Computed values

At the DFT (r2SCAN) level, InAgScY (space group F-43m, cubic) shows a resistivity at 300 K of 50.5 μΩ cm.

At the r²SCAN+D3(BJ) level, AgAsCO (space group P2₁/m, monoclinic) shows an energy of formation of -0.05 eV per atom.